Computed values

LAK on r2SCAN geometries run on amorphous In-Ga-Zn oxide (In:Ga:Zn = 2:3:1), O atom (bonded to 4 In; to 3 In without the defect; 3.36 Å from the defect) at an O vacancy (charge 0; the missing O was bonded to 2 In, 1 Ga and 1 Zn; nearest metals In at 1.9 Å, Ga at 2.2 Å, Zn at 2.4 Å, In at 2.8 Å and Ga at 3.5 Å) (remark: such values missed their lab check; a learned potential made the glass) finished: ¹⁷O QCC (C_Q) = 2.07 MHz
ωB97M-V/SMD//B3LYP-D4 run on aqueous reaction CH3C(O)OOH + H16GeSi9 (SMILES [SiH2]1[SiH]2[SiH2][SiH]3[SiH2][SiH]1[SiH2][SiH]([SiH2]2)[GeH2]3) → CH3COOH + H16GeOSi9 (SMILES [O]1[GeH2][SiH]2[SiH2][SiH]3[SiH2][SiH]1[SiH2][SiH]([SiH2]3)[SiH2]2), in pure water, 1 M undissociated molecules, continuum solvation only (remark: checked against only a few measurements) finished: Δ_rG(25 °C) = -395.4 kJ mol⁻¹, ΔE_rxn (electronic) = -399.5 kJ mol⁻¹